Calculated properties

Q: What does SOGGA11 give for a neutral missing Co atom (site 2 of 5) in Co5RuWNb (Pmm2) (32 atoms/cell)?
A: The density of states within about 0.4 eV of the Fermi energy is 1.031 states/eV per atom.

Task: estimate the DFT-PBEsol result for InZnCu14 (P4/mmm).
Answer: density of states within about 0.4 eV of the Fermi energy 0.300 states/eV per atom

Task: estimate the DFT-PBEsol result for a neutral Sr-on-Zr antisite in Sr2ZrAlO6 (Fm-3m) (40-atom cell).
Answer: density of states within about 0.4 eV of the Fermi energy 0.670 states/eV per atom

Task: estimate the DFT-PBEsol result for an In substitutional on Au in Sn4AuNi2 (R-3m) (1 out of 4).
Answer: density of states within about 0.4 eV of the Fermi energy 0.393 states/eV per atom